DFT results

Calculations on *MoOCl<sub>4</sub> → *MoOCl<sub>3</sub> + *Cl on Mo<sub>5</sub>Si<sub>3</sub>(110) (Si-terminated) with rev-vdW-DF2 (remark: this method missed its lab check; it probably has a faster way to split) yield an activation barrier relative to the adsorbed reactant of 0.10 eV and an apparent activation energy relative to the gas-phase reactant of -3.37 eV.
With r2SCAN+rVV10//rev-vdW-DF2, we obtain for the reaction Pt(CH3)3(Cp)* → Pt(CH2)(CH3)2(Cp)* + H* on Si-terminated PtSi(011) (axes b < a < c) (remark: the same calculation in rev-vdW-DF2 missed its lab check) an activation barrier relative to the adsorbed reactant of 1.15 eV and an apparent activation energy relative to the gas-phase reactant of 0.09 eV.
Calculations on dissociation of adsorbed AlFI<sub>3</sub> into adsorbed AlI<sub>3</sub> and an adsorbed F atom on Al-terminated γ-TiAl(110) with rev-vdW-DF2 (remark: this method missed its lab check; the path may rise further; only an estimate, as no saddle converged; a reactant or product has no intact minimum; further bonds break past the saddle) yield an activation barrier relative to the adsorbed reactant of 0.84 eV.
Calculations on H elimination from cyclo[CH<sub>2</sub>CH<sub>2</sub>CH<sub>2</sub>CHCHCH]* on Mo(110) to give chd* + H* (chd: 1,3-cyclohexadiene) with rev-vdW-DF2 (remark: this method missed its lab check) yield an activation barrier relative to the adsorbed reactant of 0.31 eV.
With optB88-vdW//rev-vdW-DF2, we obtain for the reaction Ni(cyclo[C(CHCH3)CHCHCHCH])(EtCp)* → Ni(EtCp)* + cyclo[C(CHCH3)CHCHCHCH]* on Ni(111) (remark: the same calculation in rev-vdW-DF2 missed its lab check) an activation barrier relative to the adsorbed reactant of 0.21 eV.
With rev-vdW-DF2, we obtain for CH<sub>3</sub>CHCHC* → CH<sub>3</sub>CCHC* + H* on Rh(111) (remark: this method missed its lab check) an activation barrier relative to the adsorbed reactant of 0.57 eV.
Calculations on the reaction N2H4* → NH2NH* + H* on Ru(0001) precovered with 1.9 acac per nm² (1.59 nm² cell, acac: acetylacetonate) with r2SCAN+rVV10//rev-vdW-DF2 (remark: the same calculation in rev-vdW-DF2 missed its lab check on clean surfaces' barriers; the barrier may be far too high, as the path may not begin at the reactant's lowest pose) yield an activation barrier relative to the adsorbed reactant of 1.58 eV and a reverse reaction barrier with respect to separately adsorbed products of 1.50 eV.
With optB88-vdW//rev-vdW-DF2, we obtain for the reaction CCCHCC* → CHCC* + C2* on Al/Ni-terminated NiAl(110) (remark: the same calculation in rev-vdW-DF2 missed its lab check) an activation barrier relative to the adsorbed reactant of 1.65 eV.
Calculations on the elementary step AlHCl2* → AlCl2* + H* at the Al/Co-terminated (110) surface of CoAl with optB88-vdW//rev-vdW-DF2 (remark: the same calculation in rev-vdW-DF2 missed its lab check) yield an activation barrier relative to the adsorbed reactant of 0.04 eV and an apparent activation energy relative to the gas-phase reactant of -2.63 eV.
Calculations on the reaction N2* → 2 N* on Si-terminated C54-TiSi2(111) with r2SCAN+rVV10//rev-vdW-DF2 (remark: the same calculation in rev-vdW-DF2 missed its lab check) yield an activation barrier relative to the adsorbed reactant of 0.79 eV and an apparent activation energy relative to the gas-phase reactant of 0.45 eV.
Calculations on Cl atom transfer from adsorbed AlClI to the Al-terminated θ-CuAl<sub>2</sub>(001) surface, leaving AlI* with rev-vdW-DF2 (remark: this method missed its lab check) yield an activation barrier relative to the adsorbed reactant of 0.35 eV.
Calculations on the reaction Ir(MeCp)(chd)* → Ir(MeCp)* + chd* on Ir(111) (chd: 1,3-cyclohexadiene) with r2SCAN+rVV10//rev-vdW-DF2 (remark: the same calculation in rev-vdW-DF2 missed its lab check; the path may rise further; only an estimate, as no saddle converged) yield an activation barrier relative to the adsorbed reactant of 1.53 eV and an apparent activation energy relative to the gas-phase reactant of -0.04 eV.